With r2SCAN meta-GGA, we obtain for Mn₅Ga [Cmmm] an E_f of -0.10 eV/atom.
With HSE06 hybrid DFT, we obtain for CaNiAs₂O₇ [P-1] (temperature: 300) a τ_4ph⁻¹/τ_tot⁻¹ for heat-carrying phonons at T = 300 K (HSE06, Boltzmann equation) of 15.0 % and a Λ at κ_cum/κ_L = 0.5 (HSE06 phonon BTE, 300 K) of 10.9 nm.